crystal & case & functional & remark & result \\
\hline
ordinary As-As bond with an additional oxygen atom close to the interface between an Al₂O₃ overlayer and As-terminated GaAs(001) & at a depth of 1.0 Å in GaAs, measured from interface 1 between its upper As-terminated (001) face and Al₂O₃ & DFT-HSE06 & one site in one model; one charge is only metastable; the passivant doesn't stay bonded at the defect; the defect moves or rebonds away from this site; includes a wider rearrangement of the stack; this method missed its lab check & ε(+2/0) − E_VBM, GaAs -0.18 eV; ε(+1/0) − E_VBM, GaAs -0.79 eV \\
an As dangling bond (backed by three Ga) with added F near the interface of HfO2 on GaAs(110) & 1.1 Å into the GaAs from interface 2, the lower (110) face of GaAs against HfO2 & HISS & one site in one model; a lower structure may be missing; the passivant doesn't stay bonded at the defect; the defect moves or rebonds away from this site; its depth differs with its charge; the same calculation in HSE06 missed its lab check & ε(-1/-2) − E_VBM, GaAs 0.54 eV \\